Simulation summary

Q: What does r²SCAN+U give for the manganese vanadium oxide Mn₂V₃O₈ (C2/m)?
A: The hole mass (normal to the ab plane) is 3.6 m_e, the hole mass (along a) is 5.7 m_e and the hole mass (along b) is 7.2 m_e.

Task: estimate the r²SCAN+rVV10 result for Ce₂SeCl₂ (R-3m).
Answer: net magnetic moment 0.00 μB/atom

Q: What does hybrid DFT (HSE06) give for the silver scandium gallium sulfide Ag₂ScGaS₄ (I-4)?
A: The computed band gap is 2.97 eV.

Q: What does r²SCAN+U shifted to the HSE06 gap give for LaCrSeO₆ (P-31c)?
A: The refractive index at 589 nm (across c) is 2.05 and the refractive index at 589 nm (along c) is 1.97.

Task: estimate the r²SCAN+rVV10 result for ZrOF₂ (Pca2₁) (remark: elastically unstable).
Answer: elastic constant (C11) 189 GPa, elastic constant (C12) 6.1 GPa, elastic constant (C13) 73.7 GPa, elastic constant (C22) 60.5 GPa, elastic constant (C23) 5.2 GPa and elastic constant (C33) 229 GPa

Task: estimate the r²SCAN+U result for CdCoP₂O₇ (P1).
Answer: computed least direct gap 3.81 eV

Task: estimate the r²SCAN+U result for Sr3CaCoO6 (R-3c).
Answer: energy above hull 0.0 meV/atom and density 5.06 g/cm³

Q: What does DFT (r2SCAN) give for NiPt₃Ag₂ intermetallic (P-3m1)?
A: The resistivity times mean free path along worst axis is 13.6 ×10⁻¹⁶ Ω m² and the spin polarisation of current is 8 %.

Q: What does DFT (r2SCAN) give for the barium silver gold silicide Ba₂AgAu₄Si₃ (P-4m2) (remark: metallic, and in good metals electrons carry most of the heat)?
A: The bulk over shear modulus is 3.32, the longitudinal sound speed is 3.53 km/s, the transverse sound speed is 1.63 km/s, the mean sound speed is 1.84 km/s, the Debye temperature is 196 K and the minimum lattice thermal conductivity is 0.48 W/(m K).

Task: estimate the r²SCAN shifted to the HSE06 gap result for the magnesium cadmium titanium oxide MgCdTi₂O₆ (R3).
Answer: onset of direct absorption at 1 per μm 5.02 eV, computed onset above band gap 0.18 eV, onset of direct absorption at 10 per μm 5.17 eV, direct absorption at 589 nm 0.00 per μm and efficiency of an ideal solar cell 0.5 μm thick by direct absorption 0.0 %

Task: estimate the DFT (r2SCAN) result for the cesium silver bismuth fluoride CsAgBiF₆ (P1).
Answer: energy above hull 81 meV/atom, cohesive energy 3.47 eV/atom, density 5.60 g/cm³ and formation energy with spin-orbit coupling -2.179 eV/atom

Task: estimate the r²SCAN+U result for Fe₄O₄(AsO₄)₃ (P-43m).
Answer: electrons per atom (filled shells, O 2p) 4.9 and band centre from the valence band top (filled shells, O 2p) -2.69 eV